Calculated properties

| Formula | Symmetry | Case | Theory | Result |
|---|---|---|---|---|
| orthorhombic TlBaNbO4 | #19 | - | hybrid DFT (HSE06) | computed electronic band gap 4.73 eV |
| tetragonal TaVO4 | #109 | - | r2SCAN+U+rVV10 | B0 236 GPa |
| AcAlO3 | Pm-3m | - | DFT (r2SCAN) | B0 203 GPa |
| trigonal Pb3AsF3 | #156 | - | rev-vdW-DF2 | density 7.89 g/cm3; energy relative to competing phases 75 meV/atom |
| orthorhombic MgMnSn | #62 | - | DFT (r2SCAN) | modulus of rigidity 28 GPa; elastic modulus (E) 73 GPa |
| suredaite (PbSnS3) | - | (102) facet | r2SCAN+rVV10 | surface formation energy 0.41 J m⁻² |
| rhombohedral TlIn3Te5 | #155 | - | r2SCAN+rVV10 | modulus of rigidity 12 GPa; elastic modulus (E) 30 GPa |
| MgGa2Se2S2 | C2 | - | DFT (r2SCAN) | V/N 23.9 A^3/atom |